Calculated properties

Q: What does DFT-r2SCAN give for HfFe4Ir (F-43m)?
A: The interband ε2 (3 eV) is 16 and the interband ε2 (5 eV) is 11.

Q: What does DFT-r2SCAN give for Y2Ag (Cmcm)?
A: The interband ε2 (0.5 eV) is 66, the interband ε2 (0.75 eV) is 48, the interband ε2 (1 eV) is 30, the interband ε2 (1.25 eV) is 22, the interband ε2 (1.5 eV) is 15 and the interband ε2 (2 eV) is 14.

Q: What does DFT-r2SCAN give for Pd5AuTe (P4/mmm)?
A: The interband ε2 (0.5 eV) is 71, the interband ε2 (0.75 eV) is 46, the interband ε2 (1 eV) is 34, the interband ε2 (1.25 eV) is 31, the interband ε2 (1.5 eV) is 25 and the interband ε2 (2 eV) is 19.

Q: What does DFT-r2SCAN give for Y4Rh2CuGa (P4/mmm)?
A: The interband ε2 (3 eV) is 9.2 and the interband ε2 (5 eV) is 11.

Q: What does DFT-r2SCAN give for Ni2Pt3Sr (P6/mmm, hexagonal)?
A: The interband ε2 (0.5 eV) is 91, the interband ε2 (0.75 eV) is 61, the interband ε2 (1 eV) is 47, the interband ε2 (1.25 eV) is 40, the interband ε2 (1.5 eV) is 31 and the interband ε2 (2 eV) is 25.

Q: What does DFT-r2SCAN give for Hf3N8TiZr3 (R-3m, rhombohedral)?
A: The interband ε2 (3 eV) is 6.7 and the interband ε2 (5 eV) is 5.5.

Task: estimate the DFT-r2SCAN result for NaSb3Zn4 (P6_3/mmc, hexagonal).
Answer: interband ε2 (3 eV) 22 and interband ε2 (5 eV) 8.3

Task: estimate the DFT-r2SCAN result for Ge2LaZn3 (C2/m, monoclinic).
Answer: interband ε2 (3 eV) 23 and interband ε2 (5 eV) 7.8

Q: What does DFT-r2SCAN give for PdAgAuAl (P4mm)?
A: The interband ε2 (0.5 eV) is 79, the interband ε2 (0.75 eV) is 37, the interband ε2 (1 eV) is 30, the interband ε2 (1.25 eV) is 30, the interband ε2 (1.5 eV) is 20 and the interband ε2 (2 eV) is 6.8.

Q: What does DFT-r2SCAN give for Bi2PdZr6 (P-62m, hexagonal)?
A: The interband ε2 (0.5 eV) is 40, the interband ε2 (0.75 eV) is 32, the interband ε2 (1 eV) is 33, the interband ε2 (1.25 eV) is 36, the interband ε2 (1.5 eV) is 32 and the interband ε2 (2 eV) is 22.

Task: estimate the DFT-r2SCAN result for Ta3Ga (I-4).
Answer: interband ε2 (3 eV) 17 and interband ε2 (5 eV) 11

Q: What does DFT-r2SCAN give for La4Sn (Imma)?
A: The interband ε2 (0.5 eV) is 97, the interband ε2 (0.75 eV) is 74, the interband ε2 (1 eV) is 51, the interband ε2 (1.25 eV) is 40, the interband ε2 (1.5 eV) is 32 and the interband ε2 (2 eV) is 22.

Task: estimate the DFT-r2SCAN result for KZn2Ge2 (I4/mmm).
Answer: interband ε2 (0.5 eV) 5.4, interband ε2 (0.75 eV) 6.7, interband ε2 (1 eV) 6.9, interband ε2 (1.25 eV) 6.8, interband ε2 (1.5 eV) 4.3 and interband ε2 (2 eV) 9.9

Q: What does DFT-r2SCAN give for CrGaMn2 (P4/mmm, tetragonal)?
A: The interband ε2 (3 eV) is 14 and the interband ε2 (5 eV) is 9.8.

Task: estimate the DFT-r2SCAN result for Ga2La3Zn9 (Immm, orthorhombic).
Answer: interband ε2 (3 eV) 9.5 and interband ε2 (5 eV) 7.1

Q: What does DFT-r2SCAN give for CaGa4Pt3 (P4/mmm, tetragonal)?
A: The interband ε2 (3 eV) is 7.6 and the interband ε2 (5 eV) is 5.7.

Task: estimate the DFT-r2SCAN result for V2In (I4/mmm).
Answer: interband ε2 (3 eV) 23 and interband ε2 (5 eV) 7.8

Q: What does DFT-r2SCAN give for LaPdPtSb2 (P4/nmm, tetragonal)?
A: The interband ε2 (3 eV) is 11 and the interband ε2 (5 eV) is 7.2.

Task: estimate the DFT-r2SCAN result for FeMgPd2 (P4/mmm, tetragonal).
Answer: interband ε2 (3 eV) 11 and interband ε2 (5 eV) 5.5

Q: What does DFT-r2SCAN give for LaScAu2Ga2 (P-3m1)?
A: The interband ε2 (0.5 eV) is 15, the interband ε2 (0.75 eV) is 26, the interband ε2 (1 eV) is 26, the interband ε2 (1.25 eV) is 30, the interband ε2 (1.5 eV) is 24 and the interband ε2 (2 eV) is 16.

Q: What does DFT-r2SCAN give for H2MgSc2 (I4/mmm, tetragonal)?
A: The interband ε2 (0.5 eV) is 14, the interband ε2 (0.75 eV) is 17, the interband ε2 (1 eV) is 14, the interband ε2 (1.25 eV) is 20, the interband ε2 (1.5 eV) is 21 and the interband ε2 (2 eV) is 17.

Q: What does DFT-r2SCAN give for PdAuAl (P-62m)?
A: The interband ε2 (3 eV) is 10 and the interband ε2 (5 eV) is 6.4.

Task: estimate the DFT-r2SCAN result for CuGa2PtTi2 (P-6m2, hexagonal).
Answer: interband ε2 (0.5 eV) 26, interband ε2 (0.75 eV) 24, interband ε2 (1 eV) 27, interband ε2 (1.25 eV) 26, interband ε2 (1.5 eV) 22 and interband ε2 (2 eV) 21

Q: What does DFT-r2SCAN give for Hf6NbZn5 (Immm, orthorhombic)?
A: The interband ε2 (3 eV) is 18 and the interband ε2 (5 eV) is 7.0.